First-principles data

LAK on r²SCAN geometries predicts that GaN (P63mc) with Ge on 1.39% of the Ga sites (6.1×10²⁰ cm⁻³) (periodic array of neutral dopants, at the undoped r2SCAN lattice, no spin-orbit coupling) (remark: not checked against measurements) has a v_doped/v_undoped (band velocity at the Fermi surface, supercell folding corrected) of 1, a Fermi-surface spectral weight of the unfolded band of 98 %, a site-projected band weight on Ge (Fermi surface) of 1.5 % and a pre-doping band weight on the replaced atom at EF of 0.5 %.
TASK on r²SCAN geometries gives heavily Y-doped In2O3 (Ia-3) with 3.12% substitution on the In sublattice (9.5×10²⁰ cm⁻³) (periodic neutral impurity centers of point group 2, first coordination shell of 6 O, pristine r2SCAN lattice vectors, non-SOC calculation) (remark: not checked against measurements; another form is close in energy, and other methods may prefer it) a doped-to-undoped conduction band velocity ratio at the filling level for one electron per dopant, corrected for supercell band folding of 0.99, a Bloch spectral weight of the unfolded CB where EF would lie if each dopant donated one electron of 97 %, an Y-projected weight of the conduction band at the EF expected for one electron per dopant of 0.5 % and a contribution of the replaced host atom to the conduction band before doping, at the Fermi level for one electron per dopant of 1.7 %.
LAK on r²SCAN geometries predicts that 4H-SiC:As (P63mc, 0.781% of Si sites, [As] = 3.8×10²⁰ cm⁻³) (ordered neutral k-site dopants, 4 C neighbors, undoped-host lattice (r2SCAN), site sym. 3m, w/o SOC) (remark: not checked against measurements; another form is close in energy, and other methods may prefer it) has a v_doped/v_undoped (band velocity at the Fermi surface, supercell folding corrected) of 0.94, a Fermi-surface spectral weight of the unfolded band of 80 %, a site-projected band weight on As (Fermi surface) of 3.7 % and a pre-doping band weight on the replaced atom at EF of 0.5 %.
r²SCAN predicts that germanium (space group Fd-3m) substitutionally doped with aluminum to 8.1×10²⁰ atoms/cm³ (1.85 atomic percent) (non-SOC calculation, ordered array of neutral impurities, host at its undoped r2SCAN lattice constants, conduction band edge defined at L) (remark: not checked against measurements) has a v_doped/v_undoped (band velocity at the Fermi surface, supercell folding corrected) of 0.99, a Fermi-surface spectral weight of the unfolded band of 96 %, a site-projected band weight on Al (Fermi surface) of 2.1 % and a pre-doping band weight on the replaced atom at EF of 1.9 %.
LAK on r²SCAN geometries gives F-43m SiGe with [P_Si] = 1.5×10²¹ cm⁻³ (6.25% of Si sites) (periodically doped ordered alloy, neutral impurities, r2SCAN cell parameters from before doping, excluding SOC) (remark: not checked against measurements) a v_doped/v_undoped (band velocity at the Fermi surface, supercell folding corrected) of 0.96, a Fermi-surface spectral weight of the unfolded band of 85 %, a site-projected band weight on P (Fermi surface) of 9.0 % and a pre-doping band weight on the replaced atom at EF of 3.0 %.
LAK on r²SCAN geometries predicts that SnO2 (P42/mnm) with F on 2.08% of the O sites (1.1×10²¹ cm⁻³) (periodic array of neutral dopants, at the undoped r2SCAN lattice, no spin-orbit coupling) (remark: not checked against measurements) has a v_doped/v_undoped (band velocity at the Fermi surface, supercell folding corrected) of 0.99, a Fermi-surface spectral weight of the unfolded band of 98 %, a site-projected band weight on F (Fermi surface) of 0.8 % and a pre-doping band weight on the replaced atom at EF of 0.9 %.
r²SCAN gives Si (Fd-3m) with Sn on 0.781% of the Si sites (3.9×10²⁰ cm⁻³) (periodic array of neutral dopants, at the undoped r2SCAN lattice, no spin-orbit coupling) (remark: not checked against measurements) a doped-to-undoped conduction band velocity ratio at the filling level for one electron per dopant, corrected for supercell band folding of 1, a Bloch spectral weight of the unfolded CB where EF would lie if each dopant donated one electron of 99 %, a Sn-projected weight of the conduction band at the EF expected for one electron per dopant of 1.0 % and a contribution of the replaced host atom to the conduction band before doping, at the Fermi level for one electron per dopant of 0.8 %.
TASK on r²SCAN geometries predicts that 3C-SiC (F-43m) with In on 0.926% of the C sites (4.5×10²⁰ cm⁻³) (periodic array of neutral dopants, at the undoped r2SCAN lattice, no spin-orbit coupling) (remark: not checked against measurements) has a band velocity relative to the undoped band's (corrected for the array's band folding, valence band, at the level that one hole per dopant would reach) of 0.96, a spectral weight kept by the valence band after unfolding, at the nominal EF for one hole per dopant of 84 %, a share of the band on In (valence band, at the level that one hole per dopant would reach) of 0.3 % and a share of the band on the replaced atom before doping (valence band, at the level that one hole per dopant would reach) of 0.7 %.
r²SCAN predicts that β-Ga2O3 (space group C2/m) doped with 1.6×10²¹ cm⁻³ Sn (4.17% substitution on the Ga sublattice) (neutral impurity under periodic boundary conditions, site surrounded by 6 O, site-symmetry group m (Cs), cell held at the undoped r2SCAN lattice, without spin-orbit coupling) (remark: not checked against measurements) has a v_doped/v_undoped (band velocity at the Fermi surface, supercell folding corrected) of 1, a Fermi-surface spectral weight of the unfolded band of 95 %, a site-projected band weight on Sn (Fermi surface) of 6.4 % and a pre-doping band weight on the replaced atom at EF of 2.0 %.
HSE06 on r²SCAN geometries gives 3C-SiC (F-43m) with Bi on 6.25% of the Si sites (3.0×10²¹ cm⁻³) (periodic array of neutral dopants, at the undoped r2SCAN lattice, no spin-orbit coupling) (remark: not checked against measurements) a v_doped/v_undoped (band velocity at the Fermi surface, supercell folding corrected) of 0.99, a Fermi-surface spectral weight of the unfolded band of 96 %, a site-projected band weight on Bi (Fermi surface) of 10 % and a pre-doping band weight on the replaced atom at EF of 4.7 %.
TASK on r²SCAN geometries gives InGaZnO4 (R3m) with Ti on 11.1% of the Zn sites (1.4×10²¹ cm⁻³) (crystal with Ga and Zn in separate layers, periodic array of neutral dopants, at the undoped r2SCAN lattice, no spin-orbit coupling) (remark: not checked against measurements) a v_doped/v_undoped (band velocity at the Fermi surface, supercell folding corrected) of 0.96, a Fermi-surface spectral weight of the unfolded band of 93 %, a site-projected band weight on Ti (Fermi surface) of 4.4 % and a pre-doping band weight on the replaced atom at EF of 0.8 %.
r²SCAN gives InGaZnO4:Ca (R3m, 11.1% substitution on the Zn site, [Ca] = 1.4×10²¹ cm⁻³) (host crystal with unmixed Ga and Zn layers at its undoped r2SCAN lattice constants, regularly spaced neutral dopants, without spin-orbit effects) (remark: not checked against measurements) a doped-to-undoped conduction band velocity ratio at the filling level for one electron per dopant, corrected for supercell band folding of 0.99, a Bloch spectral weight of the unfolded CB where EF would lie if each dopant donated one electron of 97 %, a Ca-projected weight of the conduction band at the EF expected for one electron per dopant of 0.2 % and a contribution of the replaced host atom to the conduction band before doping, at the Fermi level for one electron per dopant of 0.8 %.